{"compound": "beta-Ga2O3", "space_group": "C2/m", "system": "Fe on Ga's site, in its lowest form at each charge", "method": "r2SCAN", "remark": "the spin is unsure; not checked against measurements", "donor level (+/0) above Ev [eV]": 0.49, "shift per unit pressure of the (+1/0) defect level measured from the valence band edge, ET − EV [meV/GPa]": 18, "pressure coefficient of the depth of the (+1/0) charge transition level below the conduction band edge [meV/GPa]": 27}